Simulation summary

a free-standing (101) film of 8 cation layers cut from polar orthorhombic (Pca21) HfO2 (polar axis c, with 3 HF taken up on each face per 36 Å² cell) was studied in r2SCAN+rVV10 (remark: not checked against measurements; it may have no barrier to the lower form; sensitive to the arrangement of H; only metastable; the k-mesh can miss a band edge), where its electron affinity (from the bulk band edge, polarization's positive face) equals 0.99 eV. Within one-shot HSE06 on r2SCAN+rVV10 orbitals and geometries, a free-standing (111) film of 5 cation layers cut from polar orthorhombic (Pca21) Hf0.5Zr0.5O2 (polar axis c, Hf and Zr in alternate planes, with 1 × (O replaced by N on the positive face and H⁺ added on the negative face) per 45 Å² cell) (remark: not checked against measurements; sensitive to the arrangement of H; the k-mesh can miss a band edge) is found to have an electron affinity (from the bulk band edge, polarization's positive face) of 1.88 eV.